Simulation summary

LaAlO3 (I4/mcm), -1% uniaxial strain along [001] by PBE → calculated band gap 3.69 eV; vs experiment: unstrained LaAlO3 (perovskite): band gap 5.6 eV (d-state bandgap)
Ge₂SbScSe₅ (P3m1) by vdW-DF-C09 → calculated band gap 0.58 eV
ScCu₂GaO₄ (P3̄m1), P = 6 GPa by r²SCAN0 → calculated band gap 3.74 eV
ordered Si₀.₅Sn₀.₅ (Imm2) by PBE0 → calculated band gap 1.07 eV
ordered AlTe₀.₅Se₀.₅ (R3m) by LDA → calculated band gap 0.91 eV
Pb2ZrTiO6 (P4/mmm) by TPSS → calculated band gap 2.26 eV
CdZnCl4, sheet, +2.4% biaxial strain in its plane by PBE → calculated band gap 3.88 eV
wurtzite beryllium selenide by GW (G0W0@PBE) → calculated band gap 4.40 eV; vs experiment: BeSe (adamantine, F-43m): band gap 4.3 eV (300 K)
ordered W₀.₂₅Mo₀.₇₅S₂ (Imm2), (010) in-plane biaxial strain of +3%, no out-of-plane cell relaxation by vdW-DF-cx → calculated band gap 0.47 eV
polar orthorhombic zirconium(IV) oxide, (100) biaxial strain, ε = +2% by PBEsol → calculated band gap 3.57 eV; vs experiment: unstrained ZrO2 (phase not stated): band gap 5.8 eV
LiC (Immm) by HSE06@PBE → calculated band gap 4.65 eV
GeSi2O6 (C222) by PBEsol → calculated band gap 4.41 eV
CrB-type SrSi (Cmcm), +2.4% biaxial strain in the (100) plane by r2SCAN → calculated band gap 0.00 eV
Hf₄Al₂CN (P3̄m1), (0001) biaxial strain, ε = -2.4% by PBE → calculated band gap 0.00 eV
SnNb₂S₆ (P3̄m1) by PBE → calculated band gap 0.00 eV
Sn₃S₅Se (P3m1), -1.5% axial strain in the [0001] direction by PBE+D3(BJ) → calculated band gap 0.83 eV